Calculated properties

At the r2SCAN+rVV10 level, boron nitride (BN) (space group P-6m2) (T = 300 K) shows a median vg of heat-carrying phonons along the direction of lowest κ of 2.3 km/s and a median τph (heat carriers, lowest-κ direction) of 13 ps.
According to r2SCAN+U and HSE06, V3Mo(PO4)6 (space group P1) (remark: signs depend on the cell's orientation) has a piezoelectric coefficient d31 of 1.6 pC/N, a piezoelectric coefficient d32 of 0.2 pC/N, a piezoelectric coefficient d33 of 0.0 pC/N, a piezoelectric coefficient d34 of -0.1 pC/N, a piezoelectric coefficient d35 of -1.1 pC/N and a piezoelectric coefficient d36 of -0.4 pC/N.